PBEsol+D3(BJ) run on Al4GaNP4 [#44] (remark: doubtful: it includes the strain energy of another functional's geometry) finished: alloy formation enthalpy from the Imm2 parent compounds Ga5NP4 and Al5NP4 = 22.06 meV per atom